DFT results

r2SCAN run on Ca4CrN4 (space group P-1) finished: average volume of calcium atoms by Bader partitioning = 13.2 Å^3, average volume of chromium atoms by Bader partitioning = 9.2 Å^3, average volume of nitrogen atoms by Bader partitioning = 18.4 Å^3
r2SCAN run on Ca3Ni2Ga3 (space group Cmcm) finished: average volume per atom = 21 A^3/atom
r2SCAN run on EuMg2FeH8 (space group P-3m1) finished: enthalpy of formation = -0.4 eV atom⁻¹
r2SCAN+rVV10 run on Cs2RbLaCl6 (space group C2/m) finished: magnitude of the Rb quadrupole coupling constant = 9.94 MHz, highest NQR transition frequency for Rb = 5.15 MHz, EFG tensor eigenvalue Vzz for La = -2.02 ×10²¹ V/m², lanthanum electric field gradient (EFG) asymmetry parameter = 0.09, magnitude of the La quadrupole coupling constant = 10.1 MHz, highest NQR transition frequency for La = 2.15 MHz